First-principles data

compound, symmetry, method, remark, isotropic aggregate VP [km s⁻¹], transverse acoustic velocity vT in polycrystalline form [km s⁻¹], θD^el [K]
NbFeAs, F-43m, PET-OMat-S+D3(BJ) (machine-learned potential), -, 6.567, 3.702, 496.7
monoclinic K₂Y₂Se₃S, Cm, DFT-PBEsol, doubtful: it relaxed to a cell whose proportions differ from the given one's by over 8%, 4.232, 2.420, 264.5
cubic NiSnSb, F-43m, PET-OMat-S (machine-learned potential), -, 3.590, 1.448, 176.2
orthorhombic Hf₆W₃Pd₂Au, Cmmm, DFT-PBEsol, -, 4.064, 2.022, 257.9
orthorhombic YSc₂Rh₃Ni₃In₃, Imm2, DFT-PBEsol, -, 4.562, 1.839, 245.6
cubic Hf₃Zn, Pm-3m, DFT-PBEsol, -, 3.818, 2.103, 260.7
orthorhombic V₂GeSi₃, Amm2, DFT-PBEsol, -, 7.975, 4.901, 685.9
monoclinic Ag₄Br₂I₃Cl₃, Cm, rVV10, -, 2.493, 1.173, 127.7